Calculated properties

Task: estimate the RPBE result for Cu diffusion along the Σ5 (310)[001] symmetric tilt grain boundary in fcc Au (remark: the same calculation in r2SCAN missed its lab check).
Answer: activation energy including any defect formation (along [001]) 0.61 eV

Q: What does DFT-r2SCAN give for carbon migration along a Σ5 [001](310) symmetric tilt grain boundary of bcc-Mo (remark: this method missed its lab check)?
A: The activation energy including any defect formation (along [001]) is 1.70 eV, the activation energy including any defect formation (along [1-30]) is 1.70 eV, the activation energy in the easiest direction minus the bulk's is 0.38 eV and the activation energy in the easiest direction minus the bulk's, plus the segregation energy is -1.93 eV.

Q: What does RPBE give for grain boundary diffusion of Zn along the Σ5 (310)[001] symmetric tilt grain boundary in fcc Cu (remark: the same calculation in r2SCAN missed its lab check)?
A: The activation energy including any defect formation (along [001]) is 0.72 eV.

Q: What does RPBE give for Al self-diffusion in bulk fcc Al (remark: the same calculation in r2SCAN missed its lab check)?
A: The activation energy including any defect formation is 1.24 eV.